CoSeO3·2H2O (P21/c): calculated and measured properties

Formation energy
- calculated, r2SCAN+U: -1.113 eV/atom
- measured: -1115.6 kJ/mol for CoSeO3(H2O)2, or -1.0511 eV/atom (formation enthalpy, single crystal, 298.15 K, solution calorimetry)

Density
- calculated, r2SCAN+U: 3.44 g/cm³
- measured: 3.37 g/cm³ (cobaltomenite, measured specific gravity)
- measured: 3.42 g/cm³ (cobaltomenite, calculated from X-ray cell)
- measured: 3.41 g/cm³ (powder)